Simulation summary

ωB97X-D3(BJ) gives gaseous Re(OMe) (name: methoxorhenium) a Hirshfeld charge on Re of 0.14 e, a q_Hirshfeld(OMe) of -0.14 e, a Re Hirshfeld spin population of 3.80 and a Hirshfeld spin population of the methoxide ligand of 0.20.
ωB97X-D3(BJ) gives gaseous ReI4⁺ (triplet, cation of: rhenium tetraiodide) a Hirshfeld charge on Re of 0.23 e, a Hirshfeld (stockholder) charge of each I atom of 0.19 e, a Re Hirshfeld spin population of 1.30 and a Hirshfeld ρs per I atom of 0.17.
ωB97X-D3(BJ) predicts that gaseous ReO(OMe)⁻ (doublet, anion of: methoxooxorhenium) has a Hirshfeld charge on Re of -0.26 e, a Hirshfeld partial charge on the terminal oxygen bound to the central rhenium of -0.45 e, a q_Hirshfeld(OMe) of -0.29 e, a Re Hirshfeld spin population of 1.04, a net Hirshfeld spin population at the lone O ligand of the central Re of -0.04 and a Hirshfeld spin population of the methoxide ligand of -0.01.
ωB97X-D3(BJ) predicts that gaseous ReO3Cl⁺ (doublet, cation of: chlorotrioxorhenium) has a Hirshfeld charge on Re of 1.04 e, a minimum Hirshfeld atomic charge q(O) of -0.10 e, a Hirshfeld charge of the most positive oxygen atom of 0.02 e, a Hirshfeld charge on Cl of 0.14 e, a Re Hirshfeld spin population of -0.07 and a minimum stockholder (Hirshfeld) spin population at an individual O atom of 0.10.
ωB97X-D3(BJ) predicts that gaseous ReI4⁻ (quintet, anion of: rhenium tetraiodide) has a Hirshfeld charge on Re of 0.14 e, a Hirshfeld (stockholder) charge of each I atom of -0.28 e, a Re Hirshfeld spin population of 3.26 and a Hirshfeld ρs per I atom of 0.18.
ωB97X-D3(BJ) predicts that gaseous ReO2(NH2)⁻ (doublet, anion of: amidodioxorhenium) has a Hirshfeld charge on Re of 0.18 e, a Hirshfeld (stockholder) charge of each O atom of -0.46 e, a net Hirshfeld charge on the amido (NH2) group of -0.25 e, a Re Hirshfeld spin population of 0.84, a Hirshfeld ρs per O atom of 0.04 and a Hirshfeld spin population ρs(amido) of 0.08.
ωB97X-D3(BJ) predicts that gaseous ReOF⁻ (doublet, anion of: fluorooxorhenium) has a Hirshfeld charge on Re of -0.25 e, a Hirshfeld charge on O of -0.42 e, a Hirshfeld charge on F of -0.32 e, a Re Hirshfeld spin population of 1.04, an O Hirshfeld spin population of -0.04 and a F Hirshfeld spin population of 0.00.
ωB97X-D3(BJ) gives gaseous ReF⁻ (sextet, anion of: rhenium monofluoride) a Hirshfeld charge on Re of -0.58 e, a Hirshfeld charge on F of -0.42 e, a Re Hirshfeld spin population of 4.85 and a F Hirshfeld spin population of 0.15.
ωB97X-D3(BJ) gives gaseous ReI⁺ (sextet, cation of: rhenium monoiodide) a Hirshfeld charge on Re of 0.81 e, a Hirshfeld charge on I of 0.20 e, a Re Hirshfeld spin population of 4.68 and an I Hirshfeld spin population of 0.32.
ωB97X-D3(BJ) predicts that gaseous ReOF2⁺ (triplet, cation of: difluorooxorhenium) (remark: a ground state's spin is unsure) has a Hirshfeld charge on Re of 1.23 e, a Hirshfeld charge on O of -0.07 e, a Hirshfeld (stockholder) charge of each F atom of -0.08 e, a Re Hirshfeld spin population of 1.85, an O Hirshfeld spin population of -0.08 and a Hirshfeld ρs per F atom of 0.12.
ωB97X-D3(BJ) gives gaseous ReS (name: rhenium monosulfide) (remark: a ground state's spin is unsure) a Hirshfeld charge on Re of 0.31 e, a Hirshfeld charge on S of -0.31 e, a Re Hirshfeld spin population of 4.53 and a S Hirshfeld spin population of 0.47.
ωB97X-D3(BJ) gives gaseous Re(OH)2 (name: dihydroxorhenium) (remark: a ground state's spin is unsure) a Hirshfeld charge on Re of 0.28 e, a net charge of each hydroxo group from Hirshfeld population analysis of -0.14 e, a Re Hirshfeld spin population of 2.85 and a spin population of each hydroxido ligand (Hirshfeld) of 0.08.